{"formula": "Pca2₁ ZrO2 with 6.25% Ba on cation sites, compensated by vacancies on 3.12% of O sites", "case": "(001) film, in-plane biaxial strain -2%, a single quasi-random Zr30Ba2O62 configuration", "xc": "LDA", "remark": "not checked against measurements", "mean static relative permittivity at constant strain": 24.0, "εzz^S (static, z along the film normal)": 28.0, "direction-averaged optical permittivity": 5.45, "εa at fixed strain (static, long axis)": 20.5, "clamped static relative permittivity along b": 23.4, "clamped static relative permittivity along the polar axis c": 28.0}
{"formula": "t-phase (P42/nmc) HfO2 containing 12.5 at.% Y on a cation basis and compensating V_O on 3.12% of the O sites, with Y successively filling adjacent cation planes parallel to (001) of the polar phase", "case": "fully relaxed Hf28Y4O62 supercell", "xc": "LDA", "remark": "the same calculation in r2SCAN+rVV10 missed its lab check; the tetragonal cell is distorted, and is tetragonal only on average", "mean static relative permittivity at constant strain": 32.0, "smallest principal value of εr^S (static)": 25.9, "middle principal static relative permittivity at fixed strain": 30.2, "highest principal static k value at fixed strain": 39.9}
{"formula": "Ti-doped monoclinic Hf0.5Zr0.5O2 (P21/c) with 6.25% of cation sites substituted", "case": "coherent with the (001) plane of the polar phase at -3% biaxial strain, in its own most stable orientation, one SQS supercell (Hf15Zr15Ti2O64)", "xc": "PBEsol", "remark": "not checked against measurements", "mean static relative permittivity at constant strain": 19.3, "static ε^S33 in the film frame, long axis along the normal and twofold axis in the plane": 16.2, "direction-averaged optical permittivity": 5.32, "smallest principal value of εr^S (static)": 15.8, "middle principal static relative permittivity at fixed strain": 20.3, "highest principal static k value at fixed strain": 21.7}
{"formula": "anatase (TiO2)_8 containing 1 substitutional Zr at Ti positions", "case": "(001) film at +2% biaxial strain, space group P2, the ideal anatase cell's axes a ≤ b, single domain at 0 K and fixed strain", "xc": "PBEsol", "remark": "the same calculation in r2SCAN+rVV10 missed its lab check; the cell is polar, so this may be a frozen ferroelectric's response", "mean static relative permittivity": 73.6, "total (electronic + ionic) out-of-plane dielectric constant": 35.4, "total (electronic + ionic) dielectric constant along a": 92.7, "static κ along the b axis": 92.7, "static relative permittivity along the c axis": 35.5}